Simulation summary

AlH(ads) on W(110)
functional: rev-vdW-DF2
nearest surface W distance from adsorbate Al: 2.56 angstrom
nearest surface W distance from adsorbate H: 1.86 angstrom
adsorbate Al–H bond length: 1.77 angstrom